| Formula | Space group | Method | Remark | Total magnetic moment per atom [μB/atom] | observed |
|---|---|---|---|---|---|
| Er2CI2 | P-3m1 | hybrid DFT (HSE06) | 4f moments left out | 0.00 | - |
| Fe31Pd32Si | I4/mmm, #139 | DFT (r2SCAN) | - | 1.70 | - |
| Ce2Sb4Zn | P-4m2, #115 | r²SCAN+rVV10 | the magnetic order is undecided | 0.27 | - |
| BaO8TiV2 | P-3m1, #164 | DFT (r2SCAN) | - | 0.00 | - |
| Pt3Sb4Zr3 | I-43d, #220 | HSEsol | - | 0.00 | - |
| BiGaO3 | Pcca | DFT (r2SCAN) | - | 0.00 | - |
| AlC2Zr3 MAX phase | - | DFT-PBEsol | - | 0.00 | - |
| LaP2Pd4 | P42/mnm, #136 | DFT (r2SCAN) | - | 0.00 | - |
| Ge4Se3S | P-1 | r²SCAN+D4 | - | 0.00 | - |
| B16Co7GeO32 | C2, #5 | r²SCAN+U | - | 0.05 | - |
| Mg15NiS16 | Im-3m, #229 | r²SCANh | the magnetic order is undecided | 0.06 | - |
| hcp nickel | - | DFT (r2SCAN) | - | 0.73 | Ni (Fm-3m): saturation moment per atom = 0.62 μB (0 K) |